Formula  Symmetry  Case  Theory  Computed VBM–CBM gap [eV]
GaCl  Cmcm  -0.8% uniaxial strain along [001]  B1WC  1.19
ordered Cd0.5Zn0.5Se0.25S0.75  #5  -  DSH  2.87